Computed values

## splitting of CH3C(O)2CHCO* into co-products CH3C(CH)(O)O* and CO* on the (100) face of iridium
rev-vdW-DF2 results
remark: this method missed its lab check
energy barrier for the surface reaction from the adsorbed initial state: 0.80 eV

## sinoite (Si2N2O), vanadium-for-Si substitution, in its lowest form at each charge
r²SCAN results
remark: the supercell may bias an open shell's anisotropy; not checked against measurements
dΔE_f/dε for (001) in-plane biaxial strain (positive in tension), q = -1, εF = 0 at the VBM: -204 meV/%
strain derivative of the defect formation energy under uniaxial tension along [100], charge state -1, Fermi level at the VBM: -113 meV/%

## amorphous Ga-Zn oxide (Ga:Zn = 5:1), O atom (bonded to 2 Ga; 3.14 Å from the defect) at an O vacancy holding one H (charge -1; as H on metal; the missing O was bonded to 3 Ga; nearest metals Ga at 1.6 Å, Ga at 1.7 Å, Ga at 2.1 Å, Ga at 3.2 Å and Ga at 3.6 Å)
r²SCAN results
remark: not checked against measurements; a learned potential made the glass; metals trap two of the electrons; without the cell's charged background, about 0.2 eV higher per unit of positive charge; with the core hole its sign may differ
ΔEB(O 1s, initial state) with respect to the pristine-film O average: -0.46 eV
ΔEB(O 1s, initial state) with respect to the same site in the defect-free cell: 0.25 eV

## the reaction SiH3N(CH3)2* → N(CH3)2* + SiH3* on Si-terminated MnP-type RhSi(011) (axes b < a < c) precovered with 7.6 Cl per nm², 1.58 nm² cell
RPBE//rev-vdW-DF2 results
remark: the layer rearranges into a higher form than its reference, and a lower one may exist; the reactant is unbound in this method, so this means little
energy barrier for the surface reaction from the adsorbed initial state: 0.52 eV

## (100) facet of LiF, reaction Li* + F* + 2 NMe3(g) → Li vacancy + LiF(NMe3)2(g) at a top Li atom (originally bonded to 5 F), 1.18 nm² cell
ωB97M-V//r2SCAN+rVV10 results
remark: not checked against measurements
total reaction energy per atom removed: 2.42 eV

## cubic C (Fd-3m, no. 227), substitutional Na (Na_{C}), charge -3
r²SCAN results
remark: such values missed their lab check; one k-point can split like atoms by about 0.3 eV
initial-state C 1s core-level binding energy shift relative to the pristine crystal, averaged over 3 atoms at 1.9 Å from the defect center (lower value of 2 inequivalent site types at that distance): -5.98 eV
initial-state C 1s core-level binding energy shift relative to the pristine crystal for an atom 1.9 Å from the defect center (higher value of 2 inequivalent site types at that distance): -5.92 eV
initial-state contribution to the C 1s XPS binding-energy shift from the pristine crystal, averaged over 5 atoms 2.5 Å from the defect centre: -2.48 eV
initial-state contribution to the C 1s XPS binding-energy shift from the pristine crystal, averaged over 6 atoms 2.6 Å from the defect centre: -2.48 eV

## monoclinic ZrO2 (P21/c), interstitial C, net spin 1 μB at charge -3 and 0 μB at charge -4, in a metastable form at charge -4
DD-r2SCAN results
remark: one charge is never the lowest (negative U); the same atoms are lower as another defect; such barriers missed their lab check, and real ones can be far lower
electron capture barrier Eb (classical, CCD, initial charge state q = -3): 0.00 eV
Marcus barrier for electron capture in charge state -3: 0.00 eV

## α-cristobalite SiO2(101) with 4.9 single silanols per nm², Si atom (in C4H12NO3Si; bonded to O, N and C, and to O of the surface) of the adsorbed product of the step O-SiMe2(NMe2)* + O3 → O-SiMe(NMe2)(OOOMe)* (earlier: SiMe2(NMe2)2 binds at O-H and loses NMe2 as HNMe2), coverage 0.61 per nm²
r2SCAN ΔSCF on r2SCAN+rVV10 geometries results
remark: not checked against measurements; the product may have lower forms
ΔEb(Si 2p3/2) vs. gas-phase (CH3)2Si[N(CH3)2]2 (Si bonded to 2 N and 2 C): 1.43 eV
initial-state part of the Si 2p3/2 shift (relative to Si bonded to 2 N and 2 C in gaseous SiMe2(NMe2)2): 1.82 eV
final-state (screening) part of the Si 2p3/2 shift (relative to Si bonded to 2 N and 2 C in gaseous SiMe2(NMe2)2): -0.39 eV

## 4H-decorated Si vacancy near the Si3N4/Si(001) interface, 1.2 Å into the Si from interface 1
HISS results
remark: one site in one model; the defect moves or rebonds away from this site; includes a wider rearrangement of the stack; not checked against measurements
total binding energy with respect to 4 isolated H atoms (positive = stable), with the charge state held at +1: 12.87 eV

## wurtzite GaN (P63mc), As on N's site next to Mg on Ga's site, charge 0, spin 1/2, about C3v symmetry, nucleus: N with 4 Ga at 1.94 to 1.96 Å, 3.32 Å from the atom with the most spin, mean of 3 alike
HSE06 results
¹⁴N isotropic hyperfine coupling constant: 6.05 MHz
¹⁴N dipolar HFCC A_dip (A∥ = A_iso + 2A_dip): 2.40 MHz
¹⁴N quadrupole coupling constant e²qQ/h: 0.41 MHz
EFG asymmetry parameter η: 0.03
site spin magnetisation (Voronoi-cell integration): 0.045 electrons
Ns↑ − Ns↓ in the atom's PAW sphere: 0.003 electrons

## amorphous indium zinc oxide with an atomic In:Zn ratio of 1:2, Zn atom (bonded to 4 O; 3.11 Å from the defect) at interstitial H (charge -1; as a hydroxyl; nearest metals Zn at 2.2 Å, Zn at 2.4 Å, Zn at 2.5 Å, Zn at 2.5 Å and Zn at 2.6 Å)
r²SCAN results
remark: not checked against measurements; a learned potential made the glass; it may ionize in a larger cell; metals trap two of the electrons, and in HSE06 such forms are almost never as stable as charge +1; includes a lasting rearrangement of the glass; without the cell's charged background, about 0.2 eV higher per unit of positive charge; with the core hole its sign may differ
ΔEB(Zn 1s, initial state) with respect to the pristine-film Zn average: 0.18 eV
ΔEB(Zn 1s, initial state) with respect to the same site in the defect-free cell: 0.10 eV

## alpha-Al2O3 (R-3c, no. 167), Ca-for-Al substitution (Ca_{Al}), charge +2, spin 3/2, about C3 symmetry, nucleus: Al with 6 O at 1.82 to 1.99 Å, 3.25 Å from the atom with the most spin, mean of 3 alike
r2SCAN on HSE06 geometries results
remark: the ground state is unsure; the isotropic part lacks core polarization
a_iso(²⁷Al): -4.14 MHz
b(²⁷Al) = (A∥ − A_iso)/2: 0.23 MHz

## 4H-SiC (space group P6₃mc) in which Be replaces 2.78% of the Si atoms (1.3×10²¹ cm⁻³), periodic array of neutral dopants, site beside 4 C (hexagonal), at the undoped r2SCAN lattice, site symmetry 3m, no spin-orbit coupling
TASK on r2SCAN geometries results
remark: the same calculation in HSE06 missed its lab check; another form is close in energy, and other methods may prefer it
c-axis optical mass m*_opt (undoped host, rigid bands, same hole concentration): 1.01 m₀
Drude optical mass transverse to c for the rigid valence bands of the undoped host with the same number of holes: 1.10 m₀

## amorphous InGaZnO_x (In/Ga/Zn molar ratio 1/1/4), H atom (of a hydroxyl; nearest O at 0.970 and 1.91 Å; its O has Zn at 1.97 Å (which has 5 O), Zn at 2.07 Å (5 O), Zn at 2.09 Å (5 O)) at interstitial H (charge +1; as a hydroxyl; nearest metals Zn at 2.4 Å, Zn at 2.4 Å, Zn at 2.5 Å, Zn at 2.7 Å and In at 2.7 Å)
HSE06 on r2SCAN geometries results
remark: such values missed their lab check, which had only other elements; a learned potential made the glass
²H quadrupole coupling constant C_Q: 0.274 MHz
EFG asymmetry parameter η: 0.02

## Si(100)-(2×1):H with one H bonded to each Si of every dimer, band of the O-C stretch of CH3 bonded to O (the lower in wavenumber of 2 such; one mode per cell) at the reacting site after the step Si-H* + Hf(OMe)4 → Si-Hf(OMe)3* + MeOH, 1.2 nm² cell
rev-vdW-DF2 results
remark: the product may have lower forms
ν̃_harm: 1130 cm^-1

## aqueous oxidation of the Si-H bond of Si(OSiH3)2(SiH3)-H (a cluster model of silicon's native oxide) by H2O2 with NH3, 3 further explicit waters, etchant at 1 mol/L, its parts already together, multistep oxidation
ωB97M-V/C-PCM//B3LYP-D4 results
remark: this method missed its lab check
G(reactant complex) − G(separated reactants) at 25 °C: 41.4 kJ/mol
Gibbs free energy of the first transition state (Si-O bond formation and H transfer) relative to the separated reactants at 25 °C: 46.6 kJ/mol
free energy of the adduct intermediate relative to the isolated reactants at 25 °C: 29.7 kJ/mol
product-complex free energy at 25 °C, referenced to the free reactants: -429.7 kJ/mol

## gaseous AlH(tBu), name: (tert-butyl)hydridoaluminium
G0W0@ωB97X-D3(BJ)//ωB97X-D3(BJ) results
remark: not checked against measurements
electron binding energy of occupied level 7, numbered downward from the highest with degenerate levels taken together: 13.2 eV
electron binding energy of occupied level 8, numbered downward from the highest with degenerate levels taken together: 13.7 eV
electron binding energy of occupied level 9, numbered downward from the highest with degenerate levels taken together: 15.1 eV
electron binding energy of occupied level 10, numbered downward from the highest with degenerate levels taken together: 15.7 eV
electron binding energy of occupied level 11, numbered downward from the highest with degenerate levels taken together: 18.0 eV
electron binding energy of occupied level 12, numbered downward from the highest with degenerate levels taken together: 22.3 eV

## HfO2 (Pca21), C on O's site next to Mg on Hf's site, charge +1, spin 1/2, on the O site with 3 Hf at a mean 2.10 Å, about C1 symmetry, nucleus: O with 1 C at 1.39 Å, 1 Mg at 2.13 Å and 2 Hf at 2.29 to 2.64 Å, 1.39 Å from the atom with the most spin
HSE06 results
remark: the electron may be partly the host's own
smallest-magnitude principal value of the ¹⁷O hyperfine tensor: 0.64 MHz
¹⁷O principal hyperfine coupling constant (middle by magnitude): 2.05 MHz
oxygen-17 hyperfine interaction tensor eigenvalue farthest from zero: -59.4 MHz
core spin-polarisation contribution to A_iso(¹⁷O): 15.3 MHz

## fluorinated monoclinic HfO2(-111) surface at a F coverage of 18.3 nm⁻², reaction Hf* + 4 F* + Hacnac(g) → Hf vacancy + HfF3(acnac)(g) + HF(g) (acnac = 4-iminopent-2-en-2-olate) at a top Hf atom (originally bonded to 6 F; already out on the surface, 6.3 Å from its lattice site), in a rebuilt form of the surface, 1.31 nm² cell
r2SCAN+rVV10 results
remark: this method missed its lab check on which materials etch; the surface has many rebuilt forms, and lower ones may exist; the surface is metastable, as it has a lower form
total reaction energy per atom removed: 2.34 eV

## amorphous indium gallium oxide with an atomic In:Ga ratio of 1:5, O atom (bonded to 1 In and 2 Ga; 3.45 Å from the defect) at an O vacancy (charge 0; the missing O was bonded to 1 In and 2 Ga; nearest metals Ga at 1.6 Å, Ga at 2.1 Å, In at 2.2 Å, Ga at 3.0 Å and Ga at 3.3 Å)
LAK on r2SCAN geometries results
remark: such values missed their lab check; a learned potential made the glass
C_Q (e²qQ/h) of ¹⁷O: 5.17 MHz

## a-Al2O3/a-InGa3Zn2O8 stack, O atom (bonded to 2 Ga at 1.85 to 1.89 Å and 1 Zn at 2.05 Å; 4.7 Å from the defect's centre; 1.0 Å into the amorphous InGa3Zn2O8 from the interface) at N on O's site with added H (charge 0; 1.0 Å into the amorphous InGa3Zn2O8 from the interface) in a stack
PBEsol ΔSCF on HSE06 geometries results
remark: atoms' shifts narrowly missed their lab check; one small model of the interface
O 1s core-level shift (CLS) referenced to the same atom in the defect-free cell: 0.01 eV
initial-state part of the defect-induced O 1s BE shift (same atom, with vs. without the defect): 0.01 eV
O 1s chemical shift due to final-state effects, relative to the same atom in the defect-free system: 0.00 eV

## RuO2 (P42/mnm), interstitial P, most stable site, P next to 3 O, host Ru displaced off the lattice sites, P taken from PH3 with release of H2
PBEsol on rescaled r2SCAN geometries results
remark: not checked against measurements; run without spin, though r2SCAN would give the crystal moments
solution energy E_sol excluding zero-point energy: 0.32 eV
energy of solution corrected for zero-point vibrations using r2SCAN frequencies: 0.20 eV

## an extra Au atom in amorphous HfSiO4, charge +2, mean over cells' lowest sites
r²SCAN results
remark: a learned potential made the glass
Au Bader charge: 1.00 e
net spin moment: 1 μ_B

## zircon-type ZrSiO4, F–Al defect pair (F_{O}–Al_{Si}), charge -1, spin 1/2, about Cs symmetry, nucleus: O with 1 Si at 1.61 Å and 2 Zr at 2.19 to 2.21 Å, 2.21 Å from the atom with the most spin, mean of 2 alike
HSE06 results
smallest-magnitude principal value of the ¹⁷O hyperfine tensor: 2.36 MHz
¹⁷O principal hyperfine coupling constant (middle by magnitude): 7.72 MHz
oxygen-17 hyperfine interaction tensor eigenvalue farthest from zero: 8.18 MHz
core spin-polarisation contribution to A_iso(¹⁷O): 0.62 MHz

## GaAs, O–As defect pair (O_{As}–As_{Ga}), charge 0, spin 1/2, about C3v symmetry, nucleus: As with 4 Ga at 2.45 to 2.51 Å, 4.54 Å from the atom with the most spin, mean of 6 alike
HSE06 results
remark: this charge is never the stable one; the cell is far too small for this state
⁷⁵As NQCC: -27.4 MHz
EFG asymmetry parameter η: 0.78
site spin magnetisation (Voronoi-cell integration): 0.014 electrons
Ns↑ − Ns↓ in the atom's PAW sphere: 0.003 electrons
atomic p spin population ρp (PAW sphere): 0.002 electrons
integrated d spin density inside the atomic PAW sphere: 0.001 electrons

## wurtzite ZnO with Co on 4.17% of the cation sites, stress-free, one quasi-random Zn46Co2O48 cell
HSE06 results
remark: not checked against measurements
a-axis length: 3.250 Å
unit-cell parameter c: 5.221 Å

## reaction Ru(EtCp)2* → Ru(cyclo[C(CHCH3)CHCHCHCH])(EtCp)* + H* on Ru(0001) precovered with 3.8 CO per nm², 1.59 nm² cell
rev-vdW-DF2 results
stretched C-H bond length in the TS geometry (bond breaking): 1.46 Å
imaginary frequency of the transition state (magnitude, rigid slab): 858 cm^-1
q_Bader(ads) at the TS: 0.10 e
change in forward activation energy on including zero-point energy: -0.16 eV

## amorphous Si3N4 slab bearing 4.3 NH2 and 4.3 NH per square nanometer of surface, etch step (*N)Si(OH)3 + H2O(g) + H2O(g) → *NH + H2O(g) + Si(OH)4(g) (H2O breaking the last Si-N back bond, with a second H2O as the proton's relay; once the site has reacted with 2 H2O), at the Si that starts bonded to O at 1.62, O at 1.64, O at 1.64 and N at 1.75 Å, whose 1.75 Å bond breaks, 1.16 nm² cell
HSE06-D3(BJ)//r2SCAN+rVV10 results
remark: one patch of a glass that a learned potential made; one site of one small amorphous model; the surface is metastable, as it has a lower form
theoretical energy gap Eg of the thin slab with its surface states prior to the reaction: 4.82 eV
energy of the highest occupied state of the initial slab, referenced to vacuum: -5.97 eV
E_LUMO − E_vac of the slab before reaction: -1.15 eV

## V_N–2H complex near the interface of Si3N4 on the polar GaN faces, 1.4 Å into the amorphous Si3N4 from interface 2, the N face, (000-1), of GaN against Si3N4
HSE06 results
remark: one site in one model; one charge is only metastable; the passivant doesn't stay bonded at the defect; this method missed its lab check
+3/+2 CTL relative to the GaN VBM: 3.42 eV
+2/+1 CTL relative to the GaN VBM: -0.04 eV

## splitting of W(CH3)2(CH)* into co-products W(CH3)(CH)* and CH3* on the (110) face of tungsten
r2SCAN+rVV10//rev-vdW-DF2 results
remark: this method puts whole depositions too far uphill
ΔrE for separately adsorbed species: -0.43 eV

## amorphous Ga-Zn oxide (Ga:Zn = 1:5), O atom (neighbours Ga at 1.89 Å (which has 4 O), Zn at 2.00 Å (4 O), Zn at 2.03 Å (4 O), Zn at 2.11 Å (5 O)), defect-free, quenched sample 3, 1 eV broadening, energy scale calibrated to ZnO's measured peak
LAK with a full core hole on r2SCAN geometries results
remark: such values missed their lab check; a learned potential made the glass
onset energy of the oxygen K-edge NEXAFS spectrum at the 0.25 Mb level: 532.44 eV
center of mass of the O K-edge XAS spectrum between 528 and 548 eV: 538.50 eV
energy position of peak 1 of 2 in the O K-edge X-ray absorption near-edge structure: 534.4 eV
absorption peak position E_peak at the O K edge (peak 2 of 2): 540.4 eV

## In2O3 (amorphous), O atom (bonded to 3 In; 3.58 Å from the defect) at interstitial H (charge -1; as a hydroxyl; nearest metals In at 2.6 Å, In at 2.7 Å, In at 2.7 Å, In at 2.8 Å and In at 2.9 Å)
r²SCAN results
remark: not checked against measurements; a learned potential made the glass; it may ionize in a larger cell; metals trap two of the electrons, and in HSE06 such forms are almost never as stable as charge +1; includes a lasting rearrangement of the glass; without the cell's charged background, about 0.2 eV higher per unit of positive charge; with the core hole its sign may differ
ΔEB(O 1s, initial state) with respect to the pristine-film O average: -0.17 eV
ΔEB(O 1s, initial state) with respect to the same site in the defect-free cell: 0.14 eV